According to GGA-PBEsol, Y4InGa3Se2 (space group Pm) has a V/N of 22.3 A^3/atom.
According to GGA-PBEsol, ZnLiRbS2 (space group C2/c) ((100) in-plane biaxial strain of +4.5%) has a V/N of 22.6 A^3/atom.